DFT results

| compound | space group | functional | result |
|---|---|---|---|
| tetragonal Ni3CuAl2 | P4/mmm, No. 123 | HSE06 hybrid DFT | electronic density of states near the Fermi level (within about 0.2 eV) 0.304 states/eV per atom |
| tetragonal MgNb2Ru3 | P4/mmm, No. 123 | r2SCAN meta-GGA | calculated E_gap 0.0 eV |